Computed values

Task: estimate the HSE06 result for bcc molybdenum (r2SCAN-relaxed structure).
Answer: ⟨vF⟩ 10.7 ×10⁵ m/s